Simulation summary

With HSE06 on r²SCAN geometries, we obtain for an O atom (bonded to 3 In and 1 Ga; to 2 In, 1 Ga and 1 Zn without the defect; 3.74 Å from the defect) at an O vacancy holding one H (charge -1; as H on metal; the missing O was bonded to 1 In, 1 Ga and 1 Zn; nearest metals Zn at 1.9 Å, In at 2.2 Å, Ga at 2.4 Å, Ga at 3.0 Å and Ga at 3.4 Å) in amorphous In-Ga-Zn oxide (In:Ga:Zn = 2:1:1) (remark: such values missed their lab check; a learned potential made the glass; metals trap two of the electrons, and in HSE06 such forms are almost never as stable as charge +1; includes a lasting rearrangement of the glass) a ¹⁷O quadrupolar coupling constant C_Q of 4.66 MHz. Calculations on an O atom (neighbours Ga at 1.87 Å (which has 4 O), Ga at 1.88 Å (4 O), Zn at 2.00 Å (3 O); 3.35 Å from the defect) at an O vacancy holding one H (charge 0; as H on metal; the missing O was bonded to 2 Ga and 1 Zn; nearest metals Ga at 1.8 Å, Zn at 2.0 Å, Ga at 2.9 Å, Zn at 3.0 Å and Zn at 3.1 Å) in non-crystalline Ga-Zn oxide of metal composition Ga:Zn = 1:1 with HSE06 on r²SCAN geometries (remark: a learned potential made the glass; this form is never the stable one in HSE06) yield an integrated s spin density within the atom's PAW sphere of 0.007 electrons and a spin-up minus spin-down p occupancy of the atom's PAW sphere of 0.047 electrons. Calculations on the gas-phase dissociative ionization e⁻ + Rh(CO)(PH3) → Rh(CO) + PH3⁺ + 2 e⁻ with r²SCAN-D4//ωB97X-D3(BJ) (remark: not checked against measurements) yield a thermochemical onset at 0 K of 11.18 eV. With ωB97X-D3(BJ), we obtain for gaseous GeMe(OH)2⁻ (singlet, anion of: dihydroxo(methyl)germanium) a net atomic charge of germanium in the Hirshfeld scheme of -0.04 e, a Hirshfeld partial charge on the methyl (Me) ligand of -0.29 e and a partial charge per OH ligand by Hirshfeld partitioning of -0.34 e.